DFT results

crystal; case; functional; remark; result
decomposition of surface-bound CH3C(CH)NC(CH3)(O)NC(CH2)CH2 to surface-bound CH3C(CH)NC(CH3)NC(CH2)CH2 and oxygen adatom on Cu(111); -; RPBE//rev-vdW-DF2; not checked against measurements; ΔE of reaction with adsorbates at infinite separation -0.93 eV
amorphous SiO2 surface with an OH density of 4.1 nm⁻²; reaction O-H* + MoOF4 → O-MoOF3* + HF, cell footprint 1.45 nm²; HSE06-D3(BJ)//r²SCAN+rVV10; "not checked against measurements; one patch of a glass that a learned potential made; the slab has a lower form"; "energy of the adsorbed products relative to the separated reactants -0.74 eV; reaction energy including product desorption, relative to the separated reactants -0.55 eV; E_des of the gaseous product 0.20 eV"
decomposition of surface-bound CH2CHCHCH to surface-bound CH2CHCHC and hydrogen adatom on Ru(10-11); -; r²SCAN+rVV10//rev-vdW-DF2; not checked against measurements; ΔE of reaction with adsorbates at infinite separation -0.75 eV
the reaction CHCHCHCHCHC* → CHCHCH* + CHCHC* on Si-terminated tetragonal MoSi2(112); -; r²SCAN+rVV10//rev-vdW-DF2; not checked against measurements; ΔE of reaction with adsorbates at infinite separation -0.10 eV
H-terminated Si(110) (one H per top-layer Si atom); reaction Si-H* + SiH3Me → Si-SiH2Me* + H2 (SiH3Me = methylsilane), cell footprint 1.25 nm²; r²SCAN+rVV10; not checked against measurements; "energy of the adsorbed products relative to the separated reactants -0.07 eV; reaction energy including product desorption, relative to the separated reactants -0.04 eV; E_des of the gaseous product 0.03 eV"
CCCHCO* fragmentation step giving CHCO* + C2* on an W(110) slab; -; optB88-vdW//rev-vdW-DF2; not checked against measurements; ΔE of reaction with adsorbates at infinite separation -0.86 eV
NH2* -> NH* + H* on IrSi(011) with Si termination, in the b < a < c setting; -; RPBE//rev-vdW-DF2; not checked against measurements; ΔE of reaction with adsorbates at infinite separation 1.27 eV
surface reaction SiHN(CH3)2* → SiN(CH3)2* + H* on the Ni-terminated δ-Ni2Si(100) surface (axes b < a < c); -; optB88-vdW//rev-vdW-DF2; not checked against measurements; ΔE of reaction with adsorbates at infinite separation 0.25 eV